Task: estimate the r2SCAN+rVV10 with HSE06 band edges result for a chlorine dopant on an oxygen site (Cl<sub>O</sub>) in Rb<sub>2</sub>OHBr (P2<sub>1</sub>/m) (growth conditions most conducive to defect formation).
Answer: formation energy at the VBM for charge state +1 0.04 eV

Q: What does r2SCAN with HSE06 band edges give for Mn on Zn's site in ZnInAlO4 (Cmcm) (in the growth that favours it most) (remark: further charges may be stable)?
A: The formation energy at the VBM for charge state 0 is 0.10 eV.

Task: estimate the r2SCAN+rVV10 with HSE06 band edges result for a tin dopant on a bismuth site (Sn<sub>Bi</sub>) in smirnite (Bi<sub>2</sub>O<sub>5</sub>Te) (4c site (0.38, 0.25, 0.48), most favorable growth conditions for this defect).
Answer: formation energy at the VBM for charge state +1 -0.53 eV

Q: What does r2SCAN+rVV10 with HSE06 band edges give for a niobium dopant on a vanadium site (Nb<sub>V</sub>) in β-vanadia (Wyckoff 2e, x = 0.2, y = 0.25, z = 0.4, equilibrated with the competing phases the compound would decompose into)?
A: The formation energy at the VBM for charge state 0 is 0.60 eV.

Task: estimate the r2SCAN with HSE06 band edges result for interstitial Sn in SrSnO3 (Cmcm) (in the growth that favours it most) (remark: further charges may be stable).
Answer: formation energy at the VBM for charge state +3 -1.93 eV and formation energy at the VBM for charge state +2 -0.49 eV

Task: estimate the r2SCAN with HSE06 band edges result for a bismuth self-interstitial (Bi<sub>i</sub>) in antiperovskite BiMg<sub>3</sub>N (growth conditions most conducive to defect formation) (remark: further charges may be stable).
Answer: formation energy at the VBM for charge state 0 6.70 eV and formation energy at the VBM for charge state -1 7.28 eV

Q: What does r2SCAN with HSE06 band edges give for a sulfur dopant on a nitrogen site (S<sub>N</sub>) in beta-germanium(IV) nitride (Wyckoff position 6h (0.33, 0.3, 0.25), chemical potentials set by the host's decomposition phases) (remark: further charges may be stable)?
A: The formation energy at the VBM for charge state +1 is 0.08 eV.

Task: estimate the r2SCAN+rVV10 with HSE06 band edges result for a sulfur dopant on a chlorine site (S<sub>Cl</sub>) in bismoclite (bismuthyl chloride) (growth conditions most conducive to defect formation) (remark: further charges may be stable).
Answer: formation energy at the VBM for charge state +2 -0.71 eV

Q: What does r2SCAN with HSE06 band edges give for Fe on Sc's site in scheelite-type ScVO4 (I41/a) (in the growth that favours it most)?
A: The formation energy at the VBM for charge state +3 is -1.23 eV and the formation energy at the VBM for charge state +1 is 0.35 eV.

Task: estimate the r2SCAN with HSE06 band edges result for a tin self-interstitial (Sn<sub>i</sub>) in spinel tin(IV) nitride (Fd-3m) (chemical potential limit: equilibrium with host decomposition phases) (remark: further charges may be stable).
Answer: formation energy at the VBM for charge state +4 -0.56 eV and formation energy at the VBM for charge state +3 0.96 eV

Task: estimate the r2SCAN with HSE06 band edges result for an oxygen self-interstitial (O<sub>i</sub>) in MoNb<sub>2</sub>O<sub>8</sub> (P1) (growth conditions most conducive to defect formation).
Answer: formation energy at the VBM for charge state +3 -1.67 eV and formation energy at the VBM for charge state +1 0.37 eV

Task: estimate the r2SCAN with HSE06 band edges result for interstitial Cu in Au2O3 (Fdd2) (in equilibrium with the phases into which the crystal would decompose).
Answer: formation energy at the VBM for charge state +2 0.11 eV